Simulation summary

Ta3VO10 (Pm), -0.8% biaxial strain in the (001) plane
functional: DFT (PBEsol)
largest Ta–ligand distance in the first coordination shell: 2.251 Å
out-of-plane strain ε⊥ for the (001) orientation: 0.617 %

TaVO5 (Cm), +4.5% uniaxial deformation along [100]
functional: DFT (PBEsol)
largest Ta–ligand distance in the first coordination shell: 2.194 Å
mean ε_trans: -1.504 %

ScTaNb2Mn2 (Imm2), P = 15 GPa
functional: DFT (PBEsol)
largest Ta–ligand distance in the first coordination shell: 3.088 Å
ΔV/V0: -6.857 %

TaPtAs2Br2 (Pm), +1% uniaxial deformation along [010]
functional: PBE+D3(BJ)
largest Ta–ligand distance in the first coordination shell: 2.869 Å